DFT results

r²SCAN run on zinc monoxide, Al_Zn–Na_Zn, charge 0, C1 symmetry, local vibrational mode: the 5th highest of 7, in a phonon gap finished: angle of the motion from the c axis (for the defect's Al) = 71 degrees